Simulation summary

r2SCAN gives ZrSi3O8 (P3) (-0.8% uniaxial strain along [0001]) an energy difference ΔE with respect to the unstrained lattice of 0.600 meV atom⁻¹ and a uniaxial normal stress (compression negative) of -1.131 GPa.
PBE+D3(BJ) gives MoSeTe (P-3m1) ((0001)-plane biaxial strain: +3%, cell clamped out of plane) an energy difference ΔE with respect to the unstrained lattice of 21.58 meV atom⁻¹ and a mean biaxial stress (tension positive) of 5.077 GPa.